Y2Ag2In3 (C2/m) / DFT-r2SCAN / unscreened plasma energy of free electrons 3.79 eV / least unscreened plasma energy over polarisations 3.38 eV / lowest plasmon 12.03 eV / plasmonic quality −ε1/ε2 at 633 nm 0.23 / sunlight absorbed by an opaque piece 40 % / daylight through a 10 nm film 26 %